{"formula": "Rb2LiAlBi2", "sg": "Ibam", "xc": "HSE06 with spin–orbit coupling", "intrinsic carrier density at 300 K [cm⁻³]": 7e+13, "intrinsic carrier density at 600 K [cm⁻³]": 5.5e+16, "intrinsic carrier density at 900 K [cm⁻³]": 1.1e+18}
{"formula": "Ga2GeSe", "sg": "I-42d", "xc": "HSE06 with spin–orbit coupling", "intrinsic carrier density at 900 K [cm⁻³]": 1.6e+16}
{"formula": "TbCuPb", "sg": "P6_3mc", "xc": "r²SCAN with spin–orbit coupling", "remark": "The undoped crystal's own electrons and holes change the coefficient by 10 μV/K or more up to 10²⁰ per cm³ at 300 K, up to 10²⁰ at 600 K and up to 10²¹ at 900 K, and the second set's often at heavier doping and lower temperature too. Those values, of which some even have their sign reversed, hang on the overlap, and on giving electrons and holes the same relaxation time. r2SCAN can close a real gap. In the DFT code and without spin-orbit coupling, HSE06 gives these bands no gap", "intrinsic carrier density at 300 K [cm⁻³]": 3.8e+20, "intrinsic carrier density at 600 K [cm⁻³]": 4.1e+20, "intrinsic carrier density at 900 K [cm⁻³]": 4.7e+20}
{"formula": "Ga3AlSb4", "sg": "P-43m", "xc": "HSE06 with spin–orbit coupling", "intrinsic carrier density at 600 K [cm⁻³]": 6.6e+15, "intrinsic carrier density at 900 K [cm⁻³]": 2e+17}
{"formula": "Ag2In2SiSe6", "sg": "Cc", "xc": "HSE06 with spin–orbit coupling", "intrinsic carrier density at 900 K [cm⁻³]": 6.7e+15}
{"formula": "Li2MgSi", "sg": "P-43m", "xc": "r²SCAN with spin–orbit coupling", "remark": "The undoped crystal's own electrons and holes change the coefficient by 10 μV/K or more up to 10¹⁹ per cm³ at 600 K and up to 10²⁰ at 900 K, and the second set's often at heavier doping and lower temperature too. Those values hang on the gap, and on giving electrons and holes the same relaxation time. r2SCAN usually makes a gap too narrow. HSE06 gives these bands a gap of 0.49 eV", "intrinsic carrier density at 300 K [cm⁻³]": 5.4e+16, "intrinsic carrier density at 600 K [cm⁻³]": 4.5e+18, "intrinsic carrier density at 900 K [cm⁻³]": 2.5e+19}
{"formula": "CsCl-type ZrZn", "xc": "r²SCAN with spin–orbit coupling", "remark": "The undoped crystal's own electrons and holes change the coefficient by 10 μV/K or more up to 10²¹ per cm³ at 300 K, up to 10²¹ at 600 K and up to 10²¹ at 900 K, and the second set's often at heavier doping and lower temperature too. Those values hang on the overlap, and on giving electrons and holes the same relaxation time. HSE06 gives these bands no gap", "intrinsic carrier density at 300 K [cm⁻³]": 3.3e+20, "intrinsic carrier density at 600 K [cm⁻³]": 4.7e+20, "intrinsic carrier density at 900 K [cm⁻³]": 7.2e+20}
{"formula": "ordered Hg0.75Cd0.25Te", "sg": "Pmn2_1", "xc": "r²SCAN with spin–orbit coupling", "remark": "The undoped crystal's own electrons and holes change the coefficient by 10 μV/K or more up to 10¹⁹ per cm³ at 300 K, up to 10¹⁹ at 600 K and up to 10²⁰ at 900 K, and the second set's often at heavier doping and lower temperature too. Those values, of which some even have their sign reversed, hang on the gap, and on giving electrons and holes the same relaxation time. r2SCAN can close a real gap", "intrinsic carrier density at 300 K [cm⁻³]": 8.9e+17, "intrinsic carrier density at 600 K [cm⁻³]": 3.4e+18, "intrinsic carrier density at 900 K [cm⁻³]": 7.7e+18}
{"formula": "half-Heusler HoPdBi", "xc": "r²SCAN with spin–orbit coupling", "remark": "The undoped crystal's own electrons and holes change the coefficient by 10 μV/K or more up to 10¹⁹ per cm³ at 300 K, up to 10²⁰ at 600 K and up to 10²⁰ at 900 K, and the second set's often at heavier doping and lower temperature too. Those values, of which some even have their sign reversed, hang on the gap, and on giving electrons and holes the same relaxation time. In the DFT code and without spin-orbit coupling, HSE06 gives these bands a gap of 0.15 eV", "intrinsic carrier density at 300 K [cm⁻³]": 5.3e+18, "intrinsic carrier density at 600 K [cm⁻³]": 2.6e+19, "intrinsic carrier density at 900 K [cm⁻³]": 5.9e+19}
{"formula": "BaCuSb", "sg": "P6_3/mmc", "xc": "HSE06 with spin–orbit coupling", "intrinsic carrier density at 300 K [cm⁻³]": 6.5e+18, "intrinsic carrier density at 600 K [cm⁻³]": 1.7e+19, "intrinsic carrier density at 900 K [cm⁻³]": 3.6e+19}
{"formula": "pyrite platinum diphosphide", "xc": "HSE06 with spin–orbit coupling", "intrinsic carrier density at 900 K [cm⁻³]": 6e+15}
{"formula": "BiCuP2Se6", "sg": "R-3", "xc": "r²SCAN with spin–orbit coupling", "remark": "The undoped crystal's own electrons and holes change the coefficient by 10 μV/K or more up to 10¹⁸ per cm³ at 900 K, and the second set's often at heavier doping and lower temperature too. Those values hang on the gap, and on giving electrons and holes the same relaxation time. r2SCAN usually makes a gap too narrow. HSE06 gives these bands a gap of 1.61 eV", "intrinsic carrier density at 900 K [cm⁻³]": 1.5e+17}